Task: estimate the r²SCAN with spin–orbit coupling result for orthorhombic copper chromium zirconium sulfide CuCrZrS₄ (Imma, No. 74).
Answer: magnetic anisotropy energy 0.027 meV per magnetic atom

Task: estimate the r²SCAN with spin–orbit coupling result for monoclinic Bi₃SeS₃ (P2₁/m, No. 11) (remark: The undoped crystal's own electrons and holes change the coefficient by 10 μV/K or more up to 10²¹ per cm³ at 300 K, up to 10²¹ at 600 K and up to 10²¹ at 900 K, and the second set's often at heavier doping and lower temperature too. Those values, of which some even have their sign reversed, hang on the overlap, and on giving electrons and holes the same relaxation time. r2SCAN can close a real gap. HSE06 gives these bands no gap).
Answer: undoped Seebeck coefficient (best conducting, 900 K) -8 μV/K, undoped Seebeck coefficient (second, 300 K) -3 μV/K and undoped Seebeck coefficient (second, 600 K) -7 μV/K

Q: What does r²SCAN+rVV10 give for Au-197 Moessbauer spectrometry of monoclinic cesium rubidium gold arsenide CsRbAuAs (P2₁/m, No. 11)?
A: The quadrupole splitting (Au) is -5.68 mm/s, the field gradient Vzz (Au) is -53.5 ×10²¹ V/m² and the field gradient's asymmetry (Au) is 0.01.

Task: estimate the r2SCAN meta-GGA result for orthorhombic Y-Ir compound Y₃Ir (Cmcm, No. 63).
Answer: field gradient Vzz (Ir) 22.2 ×10²¹ V/m², field gradient's asymmetry (Ir) 0.42, quadrupole coupling size (Ir) 438 MHz and highest NQR line (Ir) 225 MHz

Q: What does r2SCAN meta-GGA give for Ir-193 Moessbauer spectrometry of rhombohedral Ce-Ir-Cu compound Ce₂Ir₃Cu (R-3m, No. 166)?
A: The quadrupole splitting (Ir) is 4.78 mm/s, the field gradient Vzz (Ir) is 28.4 ×10²¹ V/m² and the field gradient's asymmetry (Ir) is 0.75.

Q: What does r²SCAN with spin–orbit coupling give for Sr3Fe2O5Cl2 (I4/mmm)?
A: The orbital moments (spins along c, Fe) is 0.018 μB and the orbital moments (spins along [1 −1 0], Fe) is 0.018 μB.

Q: What does r²SCAN with spin–orbit coupling give for tetragonal Mn-Pd-Au-Zn compound MnPdAuZn (I-4m2, No. 119)?
A: The magnetic anisotropy constant is 0.20 MJ/m³, the magnetic anisotropy energy is 0.074 meV per magnetic atom, the magnetic anisotropy field is 0.59 T and the magnetic hardness parameter is 0.59.

Task: estimate the r²SCAN with spin–orbit coupling result for tetragonal SrMnPF (P4/nmm, No. 129).
Answer: magnetic anisotropy constant 0.28 MJ/m³

Task: estimate the r2SCAN meta-GGA result for tetragonal W-Mn compound W₄Mn (I4/m, No. 87).
Answer: Neel temperature 493 K, mean field temperature 601 K and magnon bandwidth 230 meV

Q: What does MS2 give for half-Heusler hafnium nickel stannide (F-43m, No. 216)?
A: The formation energy is -0.66 eV/atom.

Task: estimate the r2SCAN meta-GGA result for orthorhombic Nb-Fe-Ru-Pt compound NbFeRuPt (Pmmm, No. 47).
Answer: field gradient Vzz (Pt) 10.1 ×10²¹ V/m² and field gradient's asymmetry (Pt) 0.38

Q: What does r²SCAN with HSE06 band edges give for Mg substituting for Ga in orthorhombic gallium aluminum oxide GaAlO₃ (Pna2₁, No. 33) (Wyckoff position 4a at (0.18, 0.84, 0.19), chemical potentials most favourable to the defect) (remark: further charges may be stable)?
A: The formation energy with Fermi level in mid gap is 0.46 eV.

Q: What does r²SCAN+rVV10 with HSE06 band edges give for the Bi₂Ti₄O₁₁(100)/Bi₂Te₂S(0001) heterojunction (remark: this method missed its lab check)?
A: The conduction offset (film less substrate) is 1.97 eV.

Q: What does HSE06 with spin–orbit coupling give for CuIn3P2Te2 (P-4m2)?
A: The undoped carriers of each sign (300 K) is 4.2e+12 per cm³.

Q: What does r2SCAN meta-GGA give for Ir-193 Moessbauer spectrometry of orthorhombic Fe-Rh-Ir-Pt compound FeRhIrPt (Pmmm, No. 47)?
A: The quadrupole splitting (Ir) is -0.95 mm/s, the field gradient Vzz (Ir) is -5.83 ×10²¹ V/m² and the field gradient's asymmetry (Ir) is 0.59.

Task: estimate the MS2 result for half-Heusler TiNiSb.
Answer: net magnetic moment 0.00 μB/atom

Task: estimate the r²SCAN with spin–orbit coupling result for CoIn2Sn (Cmcm).
Answer: orbital moments (spins along b, Sn) 0.003 μB and orbital moments (spins along a, Sn) -0.001 μB

Q: What does r2SCAN meta-GGA give for tetragonal strontium lead fluoride Sr₅Pb₃F (I4/mcm, No. 140)?
A: The states at Fermi level with spin-orbit coupling is 0.60 per eV per atom.

Task: estimate the r²SCAN+rVV10 result for cubic Mg-In-Bi compound MgInBi (F-43m, No. 216).
Answer: states at Fermi level with spin-orbit coupling 0.04 per eV per atom

Q: What does r²SCAN with HSE06 band edges give for Cl substituting for O in tetragonal tungstic oxide (P-42₁m, No. 113) (Wyck. 4e, frac. coords [0.24, 0.74, 0.51]) (remark: further charges may be stable; The perfect crystal gains by a distortion that a defect or a carrier set off in another calculation, so it is probably unstable at 0 K, and these numbers are for the undistorted form)?
A: The transition level above valence band (+1/0) is 2.47 eV.

Task: estimate the r²SCAN with hybrid band edges result for the GaN/a-Al₀.₈Si₀.₂O₁.₃₇N₀.₁₅ interface (remark: a learned potential made the glass; this method missed its lab check).
Answer: hole barrier 0.703 eV

Q: What does r²SCAN with HSE06 band edges give for Li substituting for Cd in rhombohedral magnesium cadmium oxide MgCdO₂ (R-3m, No. 166) (in the growth limit that most favours this defect)?
A: The formation energy with Fermi level in mid gap is 0.54 eV.

Task: estimate the r²SCAN with HSE06 band edges result for Nb substituting for Th in tetragonal thorium oxide selenide (P4/nmm, No. 129).
Answer: classical barrier to nonradiative capture (electron capture at charge +1) 0.05 eV

Q: What does r2SCAN meta-GGA give for beta-magnesium molybdate (T = 300 K)?
A: The four phonon percent of heat carrying phonons scattering is 15 and the tunnelling percent of conductivity is 22.